First-principles data

transition-state theory on HSE06-D3(BJ)//r2SCAN+rVV10 predicts that the etch step (*O)SiCl3 + HF(g) → *OH + SiCl3F(g) (HF breaking the last Si-O back bond; once the site has reacted with 1 HCl) on hydroxylated (0001) surface of α-quartz SiO$_2$ with 9.7 geminal Si-OH groups per nm² (lateral cell size: 1.44 nm²) (remark: r2SCAN+rVV10 missed its lab check on barriers; a higher saddle may lie on the way) has a log10 reaction rate (s⁻¹ per free site, from gas, 1 Torr, 25 °C) of -14.6, a log10 reaction rate (s⁻¹ per free site, from gas, 1 Torr, 250 °C) of -7.4, a log10 reaction rate (s⁻¹ per free site, from gas, 1 Torr, 600 °C) of -3.5, a decadic logarithm of the barrier-crossing rate constant in s⁻¹ from the adsorbed state at 25 °C of -11.3, a decadic logarithm of the barrier-crossing rate constant in s⁻¹ from the adsorbed state at 250 °C of -1.5 and a decadic logarithm of the barrier-crossing rate constant in s⁻¹ from the adsorbed state at 600 °C of 3.7.
HSE06 gives the F–N complex ($\mathrm{F_{O}}$–$\mathrm{N_{O}}$) in InGaZnO$_4$ [P2/m, #10] (cation-ordered structure, lowest-energy configuration for each charge state) (remark: the pair may not be bound; not checked against measurements) a relaxation volume ΔV$_{rel}$ of the +3 charge state, Fermi energy at the valence band edge of 20.0 Å^3 and a relaxation volume (charge state +3, electron reservoir at the CBM) of 31.1 Å^3.